Simulation summary

| Formula | Space group | System | Functional | Remark | Result |
|---|---|---|---|---|---|
| Al<sub>3</sub>PtW<sub>2</sub> | No. 166 | in the Ta<sub>2</sub>PtAl<sub>3</sub> lattice | PBEsol+SOC | - | theoretical band-gap energy 0.00 eV |
| Cr3W6Mo2 | C2/m | - | HSE06 hybrid DFT | - | atomic volume 14.7 Å3/atom |
| Ge<sub>6</sub>S<sub>2</sub>SeTe<sub>3</sub> | No. 47 | - | PET-OMAD-S (machine-learned potential) | without LO-TO splitting | highest Γ-point phonon frequency 197 cm⁻¹ |
| GaMg<sub>4</sub>Zn | No. 123 | +1.5% uniaxial strain parallel to [100] | r2SCAN meta-GGA | - | density of states within about 0.2 eV of the Fermi energy 0.334 states/eV per atom; E<sub>strain</sub> 0.875 meV per atom; uniaxial stress (tension positive) 0.869 GPa |
| Ag<sub>2</sub>Cu<sub>3</sub>Pd<sub>4</sub> | No. 71 | - | r2SCAN meta-GGA | - | crystal density 10.65 g/cm3; mean nearest-neighbour distance 2.655 Å; a 3.677 Å; lattice parameter b 8.391 Å; unit-cell edge length c 8.410 Å; avg. NN distance at the Cu site (12 neighbors) 2.727 Å |
| InB3N3Sb | P3m1 | - | HSE06 hybrid DFT | - | density of states within about 0.2 eV of the Fermi energy 0.078 states/eV per atom |
| Cd3Zn2STe4 | R3m | - | HSE06 hybrid DFT | - | theoretical minimum vertical band gap 0.988 eV; harmonic mean of the directional hole effective masses 0.274 mₑ |
| GeNi<sub>9</sub>Sb<sub>2</sub> | No. 123 | -2% uniaxial strain parallel to [001] | r2SCAN meta-GGA | - | average lateral strain 0.736 % |
| CdMg<sub>2</sub>S<sub>4</sub>Zn | No. 8 | ordered, space group Cm | DFT (PBEsol) | doubtful: it relaxed to a cell whose proportions differ from the given one's by over 8% | formation enthalpy -1.07 eV/atom |
| Rb2K2ZnP2 | R-3m | +3.6% uniaxial strain along [1-100], other dimensions held | RS-DDH | - | theoretical minimum vertical band gap 1.946 eV |
| MnSe<sub>4</sub>Ti | No. 12 | - | HSE06 hybrid DFT | - | density of states within about 0.2 eV of the Fermi energy 0.206 states/eV per atom; spin polarisation in the vicinity of the Fermi level 75.15 %; maximum local spin moment 3.709 Bohr magnetons |
| Ge<sub>6</sub>Se<sub>5</sub>Te | No. 12 | - | WC | - | atomic volume 23.3 Å3/atom |
| C<sub>2</sub>H<sub>4</sub>O<sub>2</sub>SSe | No. 7 | - | rVV10 | - | conduction-band effective mass 0.99 mₑ |
| Bi2Sn3P6 | R3m | - | DFT (PBEsol) | - | density of states within about 0.4 eV of the Fermi energy 0.280 states/eV per atom |
| AsBeNa | No. 194 | (10-10) biaxial strain, ε<sub>∥</sub> = +2%, ε<sub>⊥</sub> = 0 | r2SCAN meta-GGA | - | lowest zone-center optical phonon frequency (negative if imaginary) 61.86 cm⁻¹; mean clamped-ion dielectric constant 7.043; mean long-wavelength refractive index 2.654 |
| NiPd<sub>2</sub>Si<sub>4</sub> | No. 12 | +1.6% uniaxial deformation along [100], cell otherwise fixed | r2SCAN meta-GGA | - | mean nearest-neighbour distance 2.401 Å; shortest Si–neighbor distance in the first coordination shell 2.340 Å; longest center-to-vertex distance in the Si coordination polyhedron 2.539 Å |